Computed values

PBEsol on rescaled r2SCAN geometries run on copper [Fm-3m], P_Cu–S_Cu defect pair, 108-site supercell (remark: the same calculation in r2SCAN missed its lab check on indium's pairs in Cu and Ag; the two sharing one site, which wasn't tried, may be lower) finished: E_bind for the most energetically favourable geometry found (positive if bound) = 0.092 eV